DFT-PBEsol gives polar orthorhombic (Pca21) Hf0.5Zr0.5O2 with Gd on 6.25% of the cation sites and compensating vacancies on 1.56% of the O sites ((001) film at +2% biaxial strain, one quasi-random Hf15Zr15Gd2O63 cell, uniform polarization reversal through the tetragonal structure) (remark: not checked against measurements; the tetragonal structure is no minimum here, so the path may pass by others) an end-point energy difference of the switching path (final minus initial) at fixed dopant arrangement of 17.4 meV per formula unit and a spontaneous polarization Ps (half the switched charge along c) of 42.4 μC/cm2. DFT-r2SCAN gives polar orthorhombic (Pca21) Hf0.5Zr0.5O2 with Mg on 6.25% of the cation sites and Ta on 12.5% of the cation sites (stress-free, one quasi-random Hf13Zr13Ta4Mg2O64 cell, uniform polarization reversal with the polar and spacer layers swapping roles) (remark: not checked against measurements) an end-point energy difference of the switching path (final minus initial) at fixed dopant arrangement of 0.6 meV per formula unit and a spontaneous polarization Ps (half the switched charge along c) of 50.2 μC/cm2.